Crystal & Symmetry & Functional & Result \\
\hline
hexagonal disodium carbonate & - & r²SCAN & electron effective mass in the ab plane 0.64 mₑ; c-axis electron effective mass 0.57 mₑ \\
Ba2 O3 Sr1 & P-3m1, #164 & r²SCAN & electron effective mass in the ab plane 0.51 mₑ; c-axis electron effective mass 0.58 mₑ \\
Cl6 Cu2 K2 Mg1 & C2/m, #12 & r2SCAN+rVV10 & electron effective mass along b 0.41 mₑ; m_e* at 18° from the ab-plane normal 0.60 mₑ; effective mass m_n* for electrons 18° away from the a axis 0.64 mₑ \\
C17H15ClO2 & P2_1, #4 & r2SCAN+rVV10 & effective electron mass in the a direction 3.2 mₑ; electron effective mass along b 13 mₑ; c-axis electron effective mass 24 mₑ \\
Rb2TeOF4 & Cmcm & r²SCAN & effective electron mass in the a direction 1.6 mₑ; electron effective mass along b 2.1 mₑ; c-axis electron effective mass 2.4 mₑ \\
Ag1 F8 Ga1 Hg2 & C2/m, #12 & r²SCAN & m_e* at 11° from the ab-plane normal 0.44 mₑ; electron effective mass along b 0.55 mₑ; effective mass m_n* for electrons 11° away from the a axis 0.61 mₑ \\
C13H16N2O6 & P-1, #2 & r2SCAN+rVV10 & electron effective mass m_e* at 4° to [01−1] 5.8 mₑ; effective mass m_n* for electrons 13° away from the a axis 28 mₑ \\
Ge1 In1 O3 & C2/c, #15 & r²SCAN & electron effective mass along b 1.8 mₑ; c-axis electron effective mass 2.0 mₑ; electron effective mass m* parallel to the reciprocal axis a* 5.4 mₑ \\